DFT results

Task: estimate the LAK + a Boltzmann-Landauer line model result for a polycrystalline rhodium (fcc) interconnect line with a 1 nm insulating liner (trench twice as deep as wide, 295 K, diffuse walls, no grain boundaries) (remark: not checked against measurements; some of the line model's inputs missed their lab checks; the functionals differ widely on the bulk resistivity).
Answer: line resistance per unit length at 12 nm trench width 353 Ω/μm

Q: What does DFT-r2SCAN give for a Zn atom (bonded to 4 O; 3.10 Å from the defect) at an O vacancy holding one H (charge +1; as H on metal; the missing O was bonded to 2 In and 2 Zn; nearest metals In at 2.1 Å, In at 2.3 Å, Zn at 2.5 Å, Zn at 3.1 Å and In at 3.7 Å) in amorphous 2:1:2 indium-gallium-zinc oxide (remark: such values missed their lab check; a learned potential made the glass)?
A: The nuclear quadrupole coupling constant C_Q of ⁶⁷Zn is 25.9 MHz and the η (EFG) is 0.75.

Q: What does transition-state theory with Eckart tunneling on ωB97M-V//ωB97X-D3(BJ) give for the gas-phase oxidative addition MoCp2 + CH3OH → MoH(CH3O)Cp2 (remark: this method missed its lab check on rates; needs a change of spin, so may be far slower; may be far slower at low pressure)?
A: The log10 of the fraction of collisions leading to reaction at 100 °C (singlet path, high-pressure limit) is -14.1, the log10 of the fraction of collisions leading to reaction at 200 °C (singlet path, high-pressure limit) is -12.5, the log10 of the fraction of collisions leading to reaction at 300 °C (singlet path, high-pressure limit) is -11.3 and the log10 of the fraction of collisions leading to reaction at 400 °C (singlet path, high-pressure limit) is -10.5.

Q: What does r2SCAN+rVV10 give for (0001)-oriented WZ Al0.67Sc0.33N between two shorted SrMoO3(001) electrodes terminated by MoO2 planes (8 cation planes thick, ordered alloy with zigzag chains of the rarer cation, cubic perovskite SrMoO3 strained to fit the film, single domain, polarity named as it started, planes counted from the interface that the polarization points away from) (remark: not checked against measurements; the film didn't stay uniform, so its phase and any polarization are only the starting ones; an electrode reconstructed; an interface reacted)?
A: The out-of-plane polar shift between the cation and anion sublattices at cation layer 7 is 0.43 Å and the out-of-plane polar shift between the cation and anion sublattices at cation layer 8 is 0.44 Å.

Task: estimate the HSE06 on r2SCAN+rVV10 geometries result for polar o-phase HfO2 with Ce on 12.5% of cation sites, the dopants occupying neighbouring cation planes one after another, perpendicular to the Pca2_1 c axis (polarization flipped uniformly in a stress-free Hf28Ce4O64 cell, Pbcm route with oxygen moving to the other side of the cation planes).
Answer: calculated band gap (at the transition state) 3.88 eV

Task: estimate the PBEsol ΔSCF on r2SCAN+rVV10 geometries result for a Cl atom (bonded to P; one of 3 alike) of intact adsorbed PCl3 on clean Si(100)-p(2×2) surface with asymmetric dimers (adsorbate coverage of 0.85 per nm²) (remark: not checked against measurements; at best metastable, as a reacted form is lower; less sure, as electrons probably drifted into a level that the hole pulls down).
Answer: EB(Cl 2p3/2) − EB(Cl 2p3/2, Cl bonded to P in PCl3 gas) -1.34 eV

Task: estimate the LAK on r2SCAN geometries result for a Zn atom (neighbours O at 1.96, 2.01 and 2.06 Å; H at 1.65 Å; nearest metal Zn at 2.91 Å; 1.65 Å from the defect) at interstitial H (charge -1; as H on metal; nearest metals Zn at 1.6 Å, Zn at 1.9 Å, Zn at 2.6 Å, Zn at 2.8 Å and Zn at 2.9 Å) in amorphous 1:1:4 indium-gallium-zinc oxide (remark: such values missed their lab check; a learned potential made the glass; usually not the lowest form at this charge; includes a lasting rearrangement of the glass).
Answer: nuclear quadrupole coupling constant C_Q of ⁶⁷Zn 17.1 MHz and η (EFG) 0.39

Task: estimate the DFT-HSE06 result for Ir on Hf's site in monoclinic HfO2 in P21/c (net spin 0 μB at charge -5 and 1 μB at charge -6, in a metastable form at charge -5) (remark: the same atoms are lower as another defect; an unsure charge correction; such energies were too low in their lab check).
Answer: vertical optical ionization energy, electron to the conduction band, initial charge state -6 1.49 eV

Q: What does rev-vdW-DF2 give for In in place of one Si atom 2.7 Å below the Si-terminated IrSi(011) surface (axes b < a < c)?
A: The height of In relative to the top atomic plane of the clean surface is -2.45 Å, the deviation of the indium atom from the regular lattice position is 0.23 Å, the minimum In–Ir interatomic distance is 2.61 Å, the minimum In–Si interatomic distance is 2.92 Å, the atoms-in-molecules (AIM) charge of indium is 0.80 e and the largest atomic displacement in the host lattice is 0.49 Å.

Q: What does transition-state theory on ωB97M-V//r2SCAN+rVV10 give for the reaction [C2H3O2]* + Mo(MeCp)(CO)2(NO) → [C2H3O2]Mo(MeCp)(CO)(NO)* + CO (Mo(MeCp)(CO)2(NO) = dicarbonyl(methylcyclopentadienyl)(nitrosyl)molybdenum) at a full inhibitor layer of acetic acid (bound by AcOH + OH* → C2H3O2* + H2O; 5.4 per nm²) on a-Al2O3 (7.2 OH/nm²) (1.11 nm² supercell, gas pressure 10 Pa) (remark: not checked against measurements; from a constrained structure, not a true saddle; one patch of a glass that a learned potential made; the reference layer relaxed to a lower form; the slab has a lower form; with estimated vibrations)?
A: The activation energy for reaction out of the adsorbed state from the Arrhenius equation at 250 °C is 1.48 eV, the log10 of the rate constant from the adsorbed state in s⁻¹ at 250 °C is -2.5, the log10 of the rate constant of the reverse reaction in s⁻¹ at 250 °C is 7.1 and the log10 γ (γ = reaction probability per collision) at 250 °C is -14.1.

Task: estimate the binary-encounter-Bethe (BEB) theory on Hartree-Fock orbitals with an ωB97M-V threshold result for gaseous LaCl2(NMe2) (name: dichloro(dimethylamido)lanthanum) (remark: not checked against measurements; Hartree-Fock's electronic state may differ from DFT's).
Answer: total electron ionization (EI) cross-section maximum 19.1 Å² and E(σ_max) for electron-impact ionization 72 eV

Q: What does HSE06-D3//r2SCAN+rVV10 give for AlMeCl2 adsorbed on amorphous SiO2 with 4.1 OH per nm² (coverage 0.69 × 10¹⁴ cm⁻², molecular state) (remark: the same calculation in r2SCAN+rVV10 missed its lab check; one small patch, and a learned potential made the glass; counts from the monomer, though the vapour can be largely dimers; the surface is metastable, as it has a lower form)?
A: The E_ads (negative for stable adsorption) is -1.75 eV.

Task: estimate the DFT-r2SCAN result for interstitial H in a non-crystalline In-Ga-Zn mixed oxide (In:Ga:Zn = 3:2:1 by moles of metal) (charge +1, H bonded to an O whose neighbours are Ga at 1.97 Å, In at 2.22 Å, In at 2.47 Å, next O at 1.93 Å from the H) (remark: a learned potential made the glass; this method's wavenumbers just missed their lab check).
Answer: harmonic O-H stretching frequency 3545 cm-1, r(O–H) 0.975 Å and net charge on H by Bader partitioning 0.60 e

Q: What does ωB97M-V//PBE0-D3(BJ) give for the gas-phase reaction MoO2Br2 + H2 → MoO2HBr + HBr (remark: not checked against measurements)?
A: The enthalpy of reaction at 298 K is 117.8 kJ mol⁻¹, the Gibbs energy change on reaction at 298 K and 1 bar is 107 kJ mol⁻¹, the Gibbs energy change on reaction at 500 K and 1 bar is 100 kJ mol⁻¹ and the Gibbs energy change on reaction at 700 K and 1 bar is 94 kJ mol⁻¹.

Task: estimate the r2SCAN + a Boltzmann size-effect model result for Li in No. 229 (monocrystalline with (111) top facet, current flow in the plane of that facet and normal to [10-1], zero surface specularity).
Answer: 295 K resistivity of a 5 nm-thick film 23.5 μΩ-cm, 295 K resistivity of a 10 nm-thick film 17.1 μΩ-cm and 295 K resistivity of a 20 nm-thick film 13.5 μΩ-cm

Q: What does HSE06 ΔSCF on r2SCAN geometries give for a Ga atom (with a share of the trapped electrons; neighbours O at 1.88, 1.90 and 1.91 Å; nearest metal Ga at 2.49 Å; 3.48 Å from the defect) at interstitial H (charge -1; as a hydroxyl; nearest metals Ga at 2.6 Å, Ga at 2.6 Å, Ga at 2.8 Å, Ga at 2.8 Å and Ga at 2.9 Å) in amorphous Ga2O3 (a-Ga2O3) (remark: not checked against measurements; a learned potential made the glass; metals trap two of the electrons, and in HSE06 such forms are almost never as stable as charge +1; without the cell's charged background, about 0.2 eV higher per unit of positive charge)?
A: The Ga 2p chemical shift in binding energy, referenced to the average of all Ga sites in the defect-free film is -0.94 eV.